{"formula": "Rh + Cd system (two neutral atoms in free space)", "case": "lowest electronic state found, relative to the separate atoms", "xc": "scalar-relativistic r2SCAN", "remark": "not checked against measurements", "interaction potential at an internuclear distance of 1.4 Å [eV]": 41.67, "interaction potential at an internuclear distance of 1.5 Å [eV]": 26.95, "interaction potential at an internuclear distance of 1.6 Å [eV]": 17.18, "interaction potential at an internuclear distance of 1.8 Å [eV]": 6.517, "interaction potential at an internuclear distance of 2 Å [eV]": 1.813, "interaction potential at an internuclear distance of 2.2 Å [eV]": -0.118}
{"formula": "Sr + Os system (two neutral atoms in free space)", "case": "lowest electronic state found, relative to the separate atoms", "xc": "scalar-relativistic MP2", "remark": "not checked against measurements; lacks spin-orbit coupling, which matters here; far from CCSD(T), as second order isn't enough", "interaction potential at an internuclear distance of 1.5 Å [eV]": 18.15, "interaction potential at an internuclear distance of 1.6 Å [eV]": 9.895, "interaction potential at an internuclear distance of 1.8 Å [eV]": 2.081}
{"formula": "Si + Au system (two neutral atoms in free space)", "case": "lowest electronic state found, relative to the separate atoms", "xc": "scalar-relativistic PBE0", "remark": "not checked against measurements", "interaction potential at an internuclear distance of 0.25 Å [eV]": 10291.4, "interaction potential at an internuclear distance of 0.3 Å [eV]": 6590.9, "interaction potential at an internuclear distance of 0.35 Å [eV]": 4436.0, "interaction potential at an internuclear distance of 0.4 Å [eV]": 3090.3, "interaction potential at an internuclear distance of 0.45 Å [eV]": 2197.8, "interaction potential at an internuclear distance of 0.5 Å [eV]": 1591.0}
{"formula": "Hf + Hf system (two neutral atoms in free space)", "case": "lowest electronic state found, relative to the separate atoms", "xc": "scalar-relativistic r2SCAN", "remark": "not checked against measurements", "interaction potential at an internuclear distance of 0.4 Å [eV]": 9854.5, "interaction potential at an internuclear distance of 0.45 Å [eV]": 6841.4, "interaction potential at an internuclear distance of 0.5 Å [eV]": 4834.2, "interaction potential at an internuclear distance of 0.6 Å [eV]": 2474.1, "interaction potential at an internuclear distance of 0.7 Å [eV]": 1319.4, "interaction potential at an internuclear distance of 0.8 Å [eV]": 742.8}
{"formula": "H + Sb system (two neutral atoms in free space)", "case": "lowest electronic state found, relative to the separate atoms", "xc": "scalar-relativistic MP2", "remark": "not checked against measurements", "interaction potential at an internuclear distance of 0.6 Å [eV]": 70.78, "interaction potential at an internuclear distance of 0.7 Å [eV]": 43.47, "interaction potential at an internuclear distance of 0.8 Å [eV]": 26.87, "interaction potential at an internuclear distance of 0.9 Å [eV]": 16.19, "interaction potential at an internuclear distance of 1 Å [eV]": 9.201, "interaction potential at an internuclear distance of 1.1 Å [eV]": 4.633}
{"formula": "Hf + Ta system (two neutral atoms in free space)", "case": "lowest electronic state found, relative to the separate atoms", "xc": "scalar-relativistic r2SCAN", "remark": "not checked against measurements; lacks spin-orbit coupling, which matters here", "interaction potential at an internuclear distance of 1.1 Å [eV]": 153.1, "interaction potential at an internuclear distance of 1.2 Å [eV]": 93.12, "interaction potential at an internuclear distance of 1.3 Å [eV]": 56.58, "interaction potential at an internuclear distance of 1.4 Å [eV]": 33.52, "interaction potential at an internuclear distance of 1.5 Å [eV]": 19.17, "interaction potential at an internuclear distance of 1.6 Å [eV]": 10.38}
{"formula": "Si + Rh system (two neutral atoms in free space)", "case": "lowest electronic state found, relative to the separate atoms", "xc": "scalar-relativistic LDA", "remark": "not checked against measurements", "interaction potential at an internuclear distance of 1.1 Å [eV]": 54.78, "interaction potential at an internuclear distance of 1.2 Å [eV]": 31.21, "interaction potential at an internuclear distance of 1.3 Å [eV]": 16.69, "interaction potential at an internuclear distance of 1.4 Å [eV]": 7.614, "interaction potential at an internuclear distance of 1.5 Å [eV]": 1.895, "interaction potential at an internuclear distance of 1.6 Å [eV]": -1.689}
{"formula": "S + Te system (two neutral atoms in free space)", "case": "lowest electronic state found, relative to the separate atoms", "xc": "scalar-relativistic LDA", "remark": "not checked against measurements", "interaction potential at an internuclear distance of 2.2 Å [eV]": -4.856}
{"formula": "an isolated pair of neutral Mo atoms", "case": "lowest electronic state found, relative to the separate atoms", "xc": "scalar-relativistic ωB97M-V", "remark": "not checked against measurements", "interaction potential at an internuclear distance of 0.3 Å [eV]": 10529.1, "interaction potential at an internuclear distance of 0.35 Å [eV]": 7159.4, "interaction potential at an internuclear distance of 0.4 Å [eV]": 5082.2, "interaction potential at an internuclear distance of 0.45 Å [eV]": 3561.7, "interaction potential at an internuclear distance of 0.5 Å [eV]": 2562.9, "interaction potential at an internuclear distance of 0.6 Å [eV]": 1441.4}
{"formula": "Te + Ta system (two neutral atoms in free space)", "case": "lowest electronic state found, relative to the separate atoms", "xc": "scalar-relativistic Hartree-Fock", "remark": "not checked against measurements", "interaction potential at an internuclear distance of 0.9 Å [eV]": 466.3, "interaction potential at an internuclear distance of 1 Å [eV]": 300.2}
{"formula": "Al + Pb system (two neutral atoms in free space)", "case": "lowest electronic state found, relative to the separate atoms", "xc": "scalar-relativistic r2SCAN", "remark": "not checked against measurements; lacks spin-orbit coupling, which matters here", "interaction potential at an internuclear distance of 1.6 Å [eV]": 11.02, "interaction potential at an internuclear distance of 1.8 Å [eV]": 4.114, "interaction potential at an internuclear distance of 2 Å [eV]": 0.795, "interaction potential at an internuclear distance of 2.2 Å [eV]": -1.004, "interaction potential at an internuclear distance of 2.4 Å [eV]": -1.917}
{"formula": "an isolated pair of neutral Xe and Os atoms", "case": "lowest electronic state found, relative to the separate atoms", "xc": "scalar-relativistic LDA", "remark": "not checked against measurements", "interaction potential at an internuclear distance of 0.9 Å [eV]": 509.0, "interaction potential at an internuclear distance of 1 Å [eV]": 323.0, "interaction potential at an internuclear distance of 1.1 Å [eV]": 207.9}
{"formula": "an isolated pair of neutral F and Zn atoms", "case": "lowest electronic state found, relative to the separate atoms", "xc": "scalar-relativistic ωB97M-V", "remark": "not checked against measurements", "interaction potential at an internuclear distance of 0.45 Å [eV]": 719.4, "interaction potential at an internuclear distance of 0.5 Å [eV]": 518.7, "interaction potential at an internuclear distance of 0.6 Å [eV]": 287.8, "interaction potential at an internuclear distance of 0.7 Å [eV]": 170.3, "interaction potential at an internuclear distance of 0.8 Å [eV]": 103.8, "interaction potential at an internuclear distance of 0.9 Å [eV]": 62.02}
{"formula": "C + Sr system (two neutral atoms in free space)", "case": "lowest electronic state found, relative to the separate atoms", "xc": "scalar-relativistic LDA", "remark": "not checked against measurements", "interaction potential at an internuclear distance of 0.125 Å [eV]": 10654.3, "interaction potential at an internuclear distance of 0.15 Å [eV]": 7681.0, "interaction potential at an internuclear distance of 0.2 Å [eV]": 4451.0, "interaction potential at an internuclear distance of 0.25 Å [eV]": 2879.2, "interaction potential at an internuclear distance of 0.3 Å [eV]": 1953.3, "interaction potential at an internuclear distance of 0.35 Å [eV]": 1344.9}
{"formula": "an isolated pair of neutral K and Hg atoms", "case": "lowest electronic state found, relative to the separate atoms", "xc": "scalar-relativistic r2SCAN", "remark": "not checked against measurements", "interaction potential at an internuclear distance of 0.3 Å [eV]": 8739.3, "interaction potential at an internuclear distance of 0.35 Å [eV]": 5885.5, "interaction potential at an internuclear distance of 0.4 Å [eV]": 4073.8, "interaction potential at an internuclear distance of 0.45 Å [eV]": 2887.9, "interaction potential at an internuclear distance of 0.5 Å [eV]": 2101.6, "interaction potential at an internuclear distance of 0.6 Å [eV]": 1191.0}
{"formula": "an isolated pair of neutral Mn and Tc atoms", "case": "lowest electronic state found, relative to the separate atoms", "xc": "scalar-relativistic MP2", "remark": "not checked against measurements; less sure, as one determinant describes the pair poorly; far from CCSD(T), as second order isn't enough", "interaction potential at an internuclear distance of 1.4 Å [eV]": 0.530, "interaction potential at an internuclear distance of 1.5 Å [eV]": -2.315}
{"formula": "an isolated pair of neutral F and Ba atoms", "case": "lowest electronic state found, relative to the separate atoms", "xc": "scalar-relativistic CCSD(T)", "remark": "not checked against measurements", "interaction potential at an internuclear distance of 0.6 Å [eV]": 557.9, "interaction potential at an internuclear distance of 0.7 Å [eV]": 344.6, "interaction potential at an internuclear distance of 0.8 Å [eV]": 211.3, "interaction potential at an internuclear distance of 0.9 Å [eV]": 125.9, "interaction potential at an internuclear distance of 1 Å [eV]": 74.21, "interaction potential at an internuclear distance of 1.1 Å [eV]": 43.45}
{"formula": "Co + Kr system (two neutral atoms in free space)", "case": "lowest electronic state found, relative to the separate atoms", "xc": "scalar-relativistic ωB97M-V", "remark": "not checked against measurements", "interaction potential at an internuclear distance of 1.2 Å [eV]": 44.71, "interaction potential at an internuclear distance of 1.3 Å [eV]": 29.14, "interaction potential at an internuclear distance of 1.4 Å [eV]": 18.96, "interaction potential at an internuclear distance of 1.5 Å [eV]": 12.38, "interaction potential at an internuclear distance of 1.6 Å [eV]": 8.140, "interaction potential at an internuclear distance of 1.8 Å [eV]": 3.733}
{"formula": "an isolated pair of neutral O and Tl atoms", "case": "lowest electronic state found, relative to the separate atoms", "xc": "scalar-relativistic LDA", "remark": "not checked against measurements", "interaction potential at an internuclear distance of 0.2 Å [eV]": 10142.8, "interaction potential at an internuclear distance of 0.25 Å [eV]": 6296.0, "interaction potential at an internuclear distance of 0.3 Å [eV]": 4070.5, "interaction potential at an internuclear distance of 0.35 Å [eV]": 2738.5, "interaction potential at an internuclear distance of 0.4 Å [eV]": 1915.5, "interaction potential at an internuclear distance of 0.45 Å [eV]": 1378.5}
{"formula": "Ne + Ca system (two neutral atoms in free space)", "case": "lowest electronic state found, relative to the separate atoms", "xc": "scalar-relativistic CCSD(T)", "remark": "not checked against measurements", "interaction potential at an internuclear distance of 0.125 Å [eV]": 10095.8, "interaction potential at an internuclear distance of 0.15 Å [eV]": 7398.9, "interaction potential at an internuclear distance of 0.2 Å [eV]": 4295.5, "interaction potential at an internuclear distance of 0.25 Å [eV]": 2690.2, "interaction potential at an internuclear distance of 0.3 Å [eV]": 1801.0, "interaction potential at an internuclear distance of 0.35 Å [eV]": 1277.9}
{"formula": "Xe + Pb system (two neutral atoms in free space)", "case": "lowest electronic state found, relative to the separate atoms", "xc": "scalar-relativistic Hartree-Fock", "remark": "not checked against measurements", "interaction potential at an internuclear distance of 0.4 Å [eV]": 9349.3, "interaction potential at an internuclear distance of 0.45 Å [eV]": 6586.5, "interaction potential at an internuclear distance of 0.5 Å [eV]": 4805.0, "interaction potential at an internuclear distance of 0.6 Å [eV]": 2714.7, "interaction potential at an internuclear distance of 0.7 Å [eV]": 1593.4, "interaction potential at an internuclear distance of 0.8 Å [eV]": 985.4}
{"formula": "an isolated pair of neutral K and Rh atoms", "case": "lowest electronic state found, relative to the separate atoms", "xc": "scalar-relativistic PBE0", "remark": "not checked against measurements", "interaction potential at an internuclear distance of 0.6 Å [eV]": 873.5, "interaction potential at an internuclear distance of 0.7 Å [eV]": 521.1, "interaction potential at an internuclear distance of 0.8 Å [eV]": 304.6, "interaction potential at an internuclear distance of 0.9 Å [eV]": 181.2, "interaction potential at an internuclear distance of 1 Å [eV]": 111.0, "interaction potential at an internuclear distance of 1.1 Å [eV]": 69.54}
{"formula": "Mo + Rh system (two neutral atoms in free space)", "case": "lowest electronic state found, relative to the separate atoms", "xc": "scalar-relativistic PBE0", "remark": "not checked against measurements", "interaction potential at an internuclear distance of 0.3 Å [eV]": 11111.9, "interaction potential at an internuclear distance of 0.35 Å [eV]": 7619.7, "interaction potential at an internuclear distance of 0.4 Å [eV]": 5307.7, "interaction potential at an internuclear distance of 0.45 Å [eV]": 3738.7, "interaction potential at an internuclear distance of 0.5 Å [eV]": 2721.7, "interaction potential at an internuclear distance of 0.6 Å [eV]": 1548.7}
{"formula": "Si + Sb system (two neutral atoms in free space)", "case": "lowest electronic state found, relative to the separate atoms", "xc": "scalar-relativistic PBE0", "remark": "not checked against measurements", "interaction potential at an internuclear distance of 2.2 Å [eV]": -2.578}